When the Zn–Cu complex (Zn_{Si}–Cu_{i}) in c-Si (most favourable atomic arrangement for each defect charge) is calculated with DD-r2SCAN (remark: the spin is unsure), the lowest diagonal component of the elastic dipole tensor in its principal axes, for charge state +1 and a Fermi level at the valence band edge (positive if it swells the crystal) is 1.5 eV, the middle eigenvalue of the elastic dipole tensor, charge state +1, EF at the valence band maximum (positive for lattice expansion) is 1.5 eV and the largest eigenvalue of the defect force-dipole tensor at charge +1, with the Fermi level at the valence band edge (positive when the defect expands the lattice) is 11.4 eV.

When Hf-site W (W_{Hf}) in ordered Hf0.5Zr0.5O2 in Pc (ordered phase of the alloy, minimum-energy defect configuration at each q) is calculated with DD-r2SCAN (remark: the supercell may bias an open shell's anisotropy; not checked against measurements), the lowest diagonal component of the elastic dipole tensor in its principal axes, for charge state +1 and a Fermi level at the valence band edge (positive if it swells the crystal) is -8.9 eV, the middle eigenvalue of the elastic dipole tensor, charge state +1, EF at the valence band maximum (positive for lattice expansion) is -6.8 eV and the largest eigenvalue of the defect force-dipole tensor at charge +1, with the Fermi level at the valence band edge (positive when the defect expands the lattice) is -3.7 eV.